First-principles data

At the HSE06 level, monoclinic SnHgZn3S3Te2 (Cm) shows a mean distance d_avg of the 4 nearest atoms from the Sn site of 2.885 angstrom.
At the rVV10 level, PtSnS2Se (C2/m) shows a mean distance d_avg of the 4 nearest atoms from the Sn site of 2.507 angstrom.